Simulation summary

Task: estimate the rev-vdW-DF2 result for BN(CH3)2 adsorbed on Mo(110).
Answer: minimum bond length from adsorbed-species boron to surface molybdenum 2.12 Å, minimum bond length from adsorbed-species nitrogen to surface molybdenum 2.43 Å, length of the B–N bond in the adsorbed state 1.45 Å and length of the N–C bond in the adsorbed state 1.48 Å